Simulation summary

Q: What does r2SCAN meta-GGA give for LaMnNiSi2 (space group I-4m2)?
A: The states at the Fermi level is 0.37 per eV per atom.

Task: estimate the r²SCAN shifted to the HSE06 gap result for BaAg2CuV2O8 (space group P-1).
Answer: onset of direct absorption at 1 per μm 3.12 eV, computed onset above band gap 0.01 eV, onset of direct absorption at 10 per μm 5.02 eV, direct absorption at 589 nm 0.00 per μm and efficiency of an ideal solar cell 0.5 μm thick by direct absorption 2.9 %

Task: estimate the r²SCAN+U result for FeGeF4 (space group Pmn21).
Answer: nearest neighbours (Fe–F) 1.92 Å and nearest neighbours (Ge–F) 1.96 Å

Task: estimate the r2SCAN meta-GGA result for ScCr6Ge6 (space group Amm2).
Answer: nearest neighbours (Cr–Cr) 2.52 Å, nearest neighbours (Cr–Ge) 2.54 Å, nearest neighbours (Ge–Ge) 2.61 Å and nearest neighbours (Sc–Ge) 2.82 Å

Task: estimate the r2SCAN meta-GGA result for PdCu6Au (space group P4/mmm).
Answer: reflectance (450 nm) 57 %, reflectance (550 nm) 65 %, reflectance (633 nm) 71 % and reflectance (650 nm) 72 %

Q: What does r²SCAN shifted to the HSE06 gap give for CuIn2PS2 (space group I-4m2)?
A: The computed onset above band gap is 0.03 eV, the onset of direct absorption at 10 per μm is 2.28 eV, the direct absorption at 589 nm is 6.5 per μm and the efficiency of an ideal solar cell 0.5 μm thick by direct absorption is 30.2 %.

Task: estimate the r2SCAN meta-GGA result for FeNi4 (space group I4/m).
Answer: absorption of a small sphere in water (400 to 700 nm) 12 μm²/μm³ and absorption of a small sphere in water (700 to 1350 nm) 3.9 μm²/μm³

Q: What does r2SCAN meta-GGA give for Cd3O2Cl2 (space group P21/c)?
A: The elastic constant (C11) is 97.4 GPa, the elastic constant (C12) is 57.0 GPa, the elastic constant (C13) is 54.4 GPa, the elastic constant (C22) is 111 GPa, the elastic constant (C23) is 67.5 GPa and the elastic constant (C33) is 111 GPa.